Computed values

CCSD(T)//ωB97X-D3(BJ) predicts that the gas-phase dissociative electron attachment e⁻ + Y(SiH3)3 → Y(SiH3)2 + SiH3⁻ (remark: not checked against measurements) has a thermochemical threshold energy at 0 K of 1.14 eV.